Simulation summary

Crystal  Theory  Remark  Result
the gas-phase reaction Mo(NEtMe)6 + H2O → Mo(NEtMe)5(OH) + HNEtMe  PBE0-D3(BJ)  not checked against measurements; the barrier from the reactants' complex may be much higher  ΔH^‡ at 298 K for one step, referenced to isolated reactants 190.4 kJ mol⁻¹; activation entropy at 298 K and 1 bar for a single step, relative to separated reactants -188 J/(mol K)
metathesis reaction IrF6 + AlCl3 → IrClF5 + AlCl2F in the gas phase  PBE0-D3(BJ)//ωB97X-D3(BJ)  not checked against measurements; strong spin-orbit coupling is left out  enthalpy of activation at 298 K relative to the separated reactants on the quartet path 43.5 kJ mol⁻¹
gas-phase reaction Sb(NiPr2)3 → SbH(NiPr2)2 + iPrN=CMe2  ωB97M(2)//PBE0-D3(BJ)  not checked against measurements  single-step enthalpy barrier at 298 K 225.1 kJ mol⁻¹
the gas-phase reaction Bi(vinyl)3 → BiH(vinyl)2 + C2H2  r2SCAN-D4//PBE0-D3(BJ)  not checked against measurements; the program warned about an electronic state; a lower saddle may have been missed  single-step enthalpy barrier at 298 K 246.1 kJ mol⁻¹
gas-phase reaction Nb(N(CH3)2)5 → NbH(N(CH3)2)4 + CH3NCH2  r2SCAN-D4//PBE0-D3(BJ)  the same calculation in ωB97M-V missed its lab check on main-group barriers; the saddle lies below the separated products  single-step activation enthalpy at 298 K 152.7 kJ mol⁻¹
the gas-phase reaction PH2(nPr) → PH3 + propene  ωB97M-V//PBE0-D3(BJ)  not checked against measurements  single-step enthalpy barrier at 298 K 299.0 kJ mol⁻¹; activation Gibbs energy ΔG‡ at 298 K and 1 bar for a single step 298 kJ mol⁻¹; activation Gibbs energy ΔG‡ at 500 K and 1 bar for a single step 296 kJ mol⁻¹; activation Gibbs energy ΔG‡ at 700 K and 1 bar for a single step 295 kJ mol⁻¹
the gas-phase reaction InH2(OMe) → InH + MeOH  ωB97M-V//PBE0-D3(BJ) in PySCF  not checked against measurements  single-step enthalpy barrier at 298 K 185.3 kJ mol⁻¹
gas-phase reaction W(NtBu)2(OtBu)2 → W(NtBu)2(OH)(OtBu) + Me2C=CH2  r2SCAN-D4//ωB97M-V  not checked against measurements  single-step enthalpy barrier at 298 K 192.4 kJ mol⁻¹